DFT results

| compound | symmetry | method | result |
|---|---|---|---|
| rhombohedral La5Ca3N7 | R3m | r²SCAN | volume 18.9 Å³/atom |
| monoclinic Ra2GeO4 | C2/m | r²SCAN | bulk modulus 68 GPa |